DFT results

* Ti-Fe-Sn compound TiFeSn (space group Pnma): DFT (r2SCAN) elastic constant C44 60.5 GPa, elastic constant C55 65.2 GPa, elastic constant C66 60.4 GPa
* Pt-Ga compound PtGa5 (space group I4/mcm): DFT (r2SCAN) shortest Pt–Ga distance 2.47 Å, NN Ga–Ga separation 2.62 Å
* CoCu7 (space group Fm-3m): DFT (r2SCAN) real part of the dielectric function at 633 nm -16, optical dielectric constant (imaginary part, 633 nm) 13
* potassium copper telluride K3CuTe2 (space group R-3c): hybrid DFT (HSE06) computed electronic band gap 2.92 eV